Ruddlesden–Popper Sr₃Ti₂O₇, Bi_{Ti}, substitution level 1/8
functional: HSE06
remark: doubtful
net spin magnetization integrated over the cell: 0.500 μ_B
largest local spin magnetic moment μ_spin: 0.099 μ_B

HgZn₃S₄ (Pmn2₁), Bi_{S} (site 2 of 3), substitution level 1/16
functional: HSE06
cell parameter a: 7.957 angstrom
unit cell dimension b: 6.777 angstrom
lattice constant c: 6.507 angstrom
average bond length at the dopant site (4 nearest neighbors): 2.691 angstrom
relative variation of the volume per atom: 2.922 %

Cu₃NiV₄O₁₄ (P1)
functional: HSE06
total magnetic moment per atom: 0.23 μB/atom

MgAu₂Bi(110) surface (P4/mmm), film thickness 9.7 Å
functional: PBEsol+D3
mean density of states in a window of roughly ±0.2 eV centred on E_F: 0.337 states/eV per atom